PtNi3Nb4 in Fmm2 | SG4 (remark: doubtful: it includes the strain energy of another functional's geometry) | energy of mixing ΔE_mix (reference states: NbPt and NbNi, both in space group Pmma): 20.36 meV/atom